Calculated properties

DFT-LDA run on HfVSi (#129), compare: elements finished: DFT-LDA bandgap Eg = 0.00 eV
DFT-LDA run on IrGa₃ (#136), compare: mixture finished: DFT-LDA bandgap Eg = 0.09 eV
DFT-LDA run on Ac₃SnI₃ (#214), compare: elements finished: DFT-LDA bandgap Eg = 0.00 eV